Compound & Case & Theory & Remark & Segregation energy from the sixth atomic layer to the fourth atomic layer (negative if favourable) [eV] \\
\hline
H-covered GaN(000-1) surface & neutral Y atom on Ga's site, 75% H coverage of the top-layer atoms, lateral cell area 1.05 nm² & rev-vdW-DF2//r2SCAN+rVV10 & r2SCAN+rVV10 missed its lab check; includes a rearrangement of the surface & -0.20 \\